Within optB88-vdW//rev-vdW-DF2, Hacac(ads) on Ir(100) (Hacac: acetylacetone (enol)) (remark: the same calculation in rev-vdW-DF2 missed its lab check on binding energies) is found to have a harmonic ΔG_ads at 200 °C, 10 Pa of -0.64 eV, a harmonic ΔG_ads at 300 °C, 10 Pa of -0.32 eV and a harmonic ΔG_ads at 400 °C, 10 Pa of 0.00 eV. AlH2(N(CH3)2) adsorbed on Al-terminated D023-ZrAl3(110) was studied in rev-vdW-DF2 (remark: this method missed its lab check on binding energies), where its harmonic ΔG_ads at 200 °C, 10 Pa equals -1.13 eV, its harmonic ΔG_ads at 300 °C, 10 Pa equals -0.85 eV and its harmonic ΔG_ads at 400 °C, 10 Pa equals -0.57 eV. Within RPBE//rev-vdW-DF2, Al(CH3)I2* on Al/Cu-terminated η2-CuAl(001), Miller indices in the b < c < a setting (remark: the same calculation in rev-vdW-DF2 missed its lab check on binding energies) is found to have a harmonic ΔG_ads at 200 °C, 10 Pa of 0.09 eV, a harmonic ΔG_ads at 300 °C, 10 Pa of 0.37 eV and a harmonic ΔG_ads at 400 °C, 10 Pa of 0.64 eV. Within rev-vdW-DF2, AlH2Cl adsorbed on Al/Cu-terminated θ-CuAl2 (101) slab (remark: this method missed its lab check on binding energies) is found to have a harmonic ΔG_ads at 200 °C, 10 Pa of -0.24 eV, a harmonic ΔG_ads at 300 °C, 10 Pa of 0.01 eV and a harmonic ΔG_ads at 400 °C, 10 Pa of 0.26 eV.